Computed values

NaSrInF6 [P312], at 2.5 GPa / rMS-RPBEl / calculated E_gap: 6.11 eV
Mg2Pd2Al [Immm], uniaxial strain ∥ [001]: +1% / PBEsol / min. optical phonon freq. at Γ (imag. as negative): 84.96 1/cm